BiCl2O2Pr [P4mm] | r2SCAN (remark: 4f levels left out) | formation energy relative to the convex hull 0.0 meV atom⁻¹ | density 6.63 g/cm³ | ΔE_f with SOC -2.329 eV atom⁻¹